{"formula": "PtGaAlCu6O8", "sg": "#216", "xc": "DFT-r2SCAN", "V/N [Å^3/atom]": 12}
{"formula": "SnMg4O5", "sg": "I4/mmm", "xc": "mTASK", "theoretical VBM–CBM gap [eV]": 0.0}
{"formula": "Na2N2F", "sg": "C2/m", "xc": "DFT (LDA)", "remark": "doubtful: it includes the strain energy of another functional's geometry", "formation energy [eV atom⁻¹]": -1.3}
{"formula": "CuAg2PO4", "sg": "#1", "case": "+1.6% uniaxial strain along [001]", "xc": "DFT-HSE06", "first-shell Ag bond distance (max.) [angstrom]": 2.766}
{"formula": "Sn3Pd8", "sg": "#12", "case": "+4.5% uniaxial strain along [100]", "xc": "DFT-HSE06", "energy relative to the unstrained structure [meV per atom]": 3.623, "uniaxial stress (+ tensile, − compressive) [GPa]": 1.991}
{"formula": "AuCuBrI", "sg": "P3m1", "xc": "GW (G0W0 from HSE06)", "theoretical VBM–CBM gap [eV]": 1.4}
{"formula": "Hg2ZnMgSeTe3", "sg": "#38", "xc": "vdW-DF2", "remark": "doubtful: it includes the strain energy of another functional's geometry", "energy difference ΔE with respect to the Pmm2 ordered configuration [meV per atom]": 4.744}
{"formula": "Mo6Ta", "sg": "#69", "xc": "HISS", "N(E) within ~0.2 eV of EF [states/eV per atom]": 0.379}